Computed values

r2SCAN run on NbTaBa2O6 in Pmma, (2+2) SL finished: mean Ta–neighbor distance (6 nearest neighbors) = 2.037 Å
r2SCAN run on NbTaN2 in Pbcm, (2+2) SL finished: mean Ta–neighbor distance (6 nearest neighbors) = 2.198 Å